First-principles data

With DFT-PBEsol, we obtain for tetragonal Sr2ZrNbO6 (space group P4/m) a formation energy of -3.2 eV per atom.